compound & case & theory & minimum O-Cu distance between adsorbate O and surface Cu [Å] & largest Δr(N–O) upon adsorption [Å] \\
\hline
NO$_{2}$(ads) on clean Cu(111) & coverage 1.14 per nm², intact & r²SCAN+rVV10 & 1.99 & 0.058 \\